* monoclinic HfO2 (P21/c), Y on Hf's site, charge 0, spin 1/2, about C1 symmetry, nucleus: O with 3 Hf at 2.05 to 2.16 Å, 2.62 Å from the atom with the most spin: PBEsol on HSE06 geometries (remark: a lower, rearranged state exists) ¹⁷O hyperfine coupling (A_xx + A_yy + A_zz)/3 -9.42 MHz, anisotropic ¹⁷O hyperfine coupling constant b (A∥ = a + 2b) -16.6 MHz, ¹⁷O quadrupole coupling constant -1.46 MHz, Voronoi spin population of the atom 0.107 electrons
* rutile tin dioxide (P42/mnm, No. 136), carbon incorporated on the oxygen sublattice (CO), charge -1, spin 1/2, about C2v symmetry, nucleus: O with 3 Sn at 2.03 to 2.10 Å, 3.0 Å from the atom with the most spin, mean of 4 alike: DD-PBE0 on HSE06 geometries ¹⁷O hyperfine coupling (A_xx + A_yy + A_zz)/3 -9.40 MHz, anisotropic ¹⁷O hyperfine coupling constant b (A∥ = a + 2b) -2.37 MHz, ¹⁷O quadrupole coupling constant 6.38 MHz, Voronoi spin population of the atom 0.016 electrons
* periclase (magnesium oxide), boron incorporated on the magnesium sublattice (BMg), charge 0, spin 1/2, about C3v symmetry, nucleus: O with 1 B at 1.53 Å and 5 Mg at 2.09 to 2.38 Å, 1.53 Å from the atom with the most spin, mean of 3 alike: HSE06 ¹⁷O hyperfine coupling (A_xx + A_yy + A_zz)/3 -62.1 MHz, anisotropic ¹⁷O hyperfine coupling constant b (A∥ = a + 2b) -5.98 MHz, ¹⁷O quadrupole coupling constant -4.31 MHz, EFG asymmetry parameter η 0.05, Voronoi spin population of the atom 0.043 electrons, l = 0 projected spin population in the atom's PAW sphere 0.006 electrons
* zincite (zinc oxide), vacancy–hydrogen complex (V_{Zn}–H_{i}), charge 0, spin 1/2, about C1 symmetry, nucleus: O with 3 Zn at 1.90 to 1.91 Å, 3.46 Å from the atom with the most spin, mean of 2 alike: PBEsol on HSE06 geometries ¹⁷O hyperfine coupling (A_xx + A_yy + A_zz)/3 -2.75 MHz, anisotropic ¹⁷O hyperfine coupling constant b (A∥ = a + 2b) -6.86 MHz, ¹⁷O quadrupole coupling constant 2.83 MHz, Voronoi spin population of the atom 0.044 electrons
* cubic indium oxide, calcium incorporated on the indium sublattice (CaIn), charge 0, spin 1/2, on the In site with 6 O at a mean 2.18 Å, about C1 symmetry, nucleus: O with 2 In at 2.16 to 2.23 Å and 1 Ca at 2.42 Å, with the most spin: PBEsol on HSE06 geometries (remark: a lower, rearranged state exists) ¹⁷O hyperfine coupling (A_xx + A_yy + A_zz)/3 -18.4 MHz, anisotropic ¹⁷O hyperfine coupling constant b (A∥ = a + 2b) -72.4 MHz, ¹⁷O quadrupole coupling constant -7.76 MHz, Voronoi spin population of the atom 0.491 electrons
* hafnon (hafnium silicate), nitrogen incorporated on the oxygen sublattice (NO), charge 0, spin 1/2, about Cs symmetry, nucleus: O with 1 Si at 1.62 Å and 2 Hf at 2.11 to 2.26 Å, 2.81 Å from the atom with the most spin, mean of 2 alike: r²SCAN on HSE06 geometries (remark: in a test radical the isotropic part was over 25% off the all-electron value) ¹⁷O hyperfine coupling (A_xx + A_yy + A_zz)/3 -2.79 MHz, anisotropic ¹⁷O hyperfine coupling constant b (A∥ = a + 2b) -3.17 MHz
* alpha-quartz silica (P3221, No. 154), zirconium–vacancy complex (ZrSi–VO), charge -1, spin 1/2, about C1 symmetry, nucleus: O with 2 Si at 1.61 to 1.62 Å, 3.55 Å from the atom with the most spin: DD-PBE0 on HSE06 geometries ¹⁷O hyperfine coupling (A_xx + A_yy + A_zz)/3 -9.19 MHz, anisotropic ¹⁷O hyperfine coupling constant b (A∥ = a + 2b) -0.78 MHz, ¹⁷O quadrupole coupling constant -5.57 MHz, Voronoi spin population of the atom 0.023 electrons
* monoclinic IGZO (P2/m, No. 10), fluorine–lithium complex (FO–LiZn), Ga and Zn ordered in rows, charge +1, spin 1/2, on the O site with 3 In and 1 Zn at a mean 2.12 Å, about Cs symmetry, nucleus: O with 1 Ga at 1.93 Å and 3 In at 2.20 to 2.29 Å, 2.73 Å from the atom with the most spin, mean of 2 alike: DD-PBE0 on HSE06 geometries ¹⁷O hyperfine coupling (A_xx + A_yy + A_zz)/3 -2.34 MHz, anisotropic ¹⁷O hyperfine coupling constant b (A∥ = a + 2b) -7.19 MHz, ¹⁷O quadrupole coupling constant -2.03 MHz, Voronoi spin population of the atom 0.038 electrons